{"formula": "monoclinic calcium magnesium nickel oxide Ca3MgNi8O16", "sg": "Pm, #6", "case": "(302) face", "xc": "r²SCAN", "surface energy [J/m²]": 1.39}